First-principles data

r²SCAN run on Mg3NSb (Pm-3m) finished: volume = 16.4 Å³/atom
PET-OMat-S (machine-learned potential) run on Co3In2Ge2 (Immm) finished: volume = 15.6 Å³/atom
HISS run on MoFe3Si2 (P4/mmm), +0.8% uniaxial strain along [001] finished: volume = 10.7 Å³/atom
MS0 run on MgSeO4 (I-4) finished: volume = 18.5 Å³/atom
PET-OMat-S (machine-learned potential) run on Nb-Mo-Ru-Rh compound Nb3Mo3RuRh (Pmm2) finished: volume = 16.3 Å³/atom
SevenNet-l3i5 (machine-learned potential) run on lanthanum bismuth oxide (La2BiO2) (I4/mmm), under biaxial strain of -0.8% in the (001) plane finished: volume = 23.7 Å³/atom
HSE run on Li3SO4F (P-43m) finished: volume = 10.2 Å³/atom
HSE run on Nb-W compound Nb5W (Cmmm) finished: volume = 17.4 Å³/atom